r2SCAN meta-GGA predicts that Nb₅Se₄ [I4/m] has a plasma frequency ω_p of 3.01 eV, a √⟨v_F²⟩ of 3.46 ×10⁵ m/s, a figure of merit ρ_0λ of 21.8 ×10⁻¹⁶ Ω m², a minimum plasma energy ħω_p of 2.65 eV, a plasma frequency along the direction where it is highest of 3.62 eV and a product of bulk resistivity and mean free path (ρ_0λ) along the optimal axis of 15.1 ×10⁻¹⁶ Ω m².